Q: What does r2SCAN+rVV10 give for a surface In atom (bonded to 5 O, and to N of the adsorbate; 0.9 Å below the adsorbate-free surface's top heavy atom) beside intact adsorbed aniline on C-type (bixbyite) In2O3(111) without adsorbates (adsorbed at an areal density of 0.56/nm²)?
A: The In-O bond length (min) is 2.15 Å, the longest In-O bond distance is 2.18 Å and the bond length between surface In and adsorbate N is 2.43 Å.